{"compound": "amorphous SiO2 with 4.1 OH/nm²", "system": "band of the Si-O stretch of OH bonded to Si (mixed with the bend of OH bonded to Si; the higher in wavenumber of 2 such; one mode per cell) at the reacting site after the step O-H* + SiMe3Cl → O-SiMe3* + HCl, cell area 1.5 nm²", "method": "r2SCAN+rVV10", "remark": "one small patch, and a learned potential made the glass; the product may have lower forms", "mean length of the stretching bonds [Å]": 1.595, "Cartesian force constant between the bond's two atoms (along the bond) [eV/Å²]": 31.9, "share of the named motion in the band [%]": 53}